Ba3NiO4 (space group R-3c, no. 167), under uniaxial strain of -1.2% in the [11-20] direction by DFT (r2SCAN) => net magnetic moment 0.2 μB per atom
NbPt (space group P4/mmm, no. 123) by hybrid DFT (HSE06) => elastic Debye temperature 395.1 K
Ba4GeP (space group P4/mmm), +5.4% shear strain between [110] and [001] by MACE-MPA-0 (machine-learned potential) => energy relative to the unstrained cell 2.106 meV/atom, shear stress 0.298 GPa
V2Ni5Pd (space group I4/mmm, no. 139) by PET-OMat-S (machine-learned potential) => volume 12 Å³ per atom
ScSnIO6 (space group P312, no. 149) by MS1 => formation energy -1.5 eV per atom
Ni8Al3C (space group P422, no. 89) by PET-OMat-S (machine-learned potential) => formation energy 0.0 eV per atom
FePdPt2 (space group P4/mmm, no. 123), under uniaxial strain of -0.75% in the [110] direction by N12 => net magnetic moment 1.0 μB per atom
CaZn2S2Te (space group P3m1, no. 156) by DFT-PBEsol => mean electron effective mass 0.15 electron masses